We ran r²SCAN on α-LiIO₃ and found that its energy of formation is -1.00 eV/atom. In the lab, LiIO3 (P63) shows a formation enthalpy of -120.31 kcal/mol (298 K).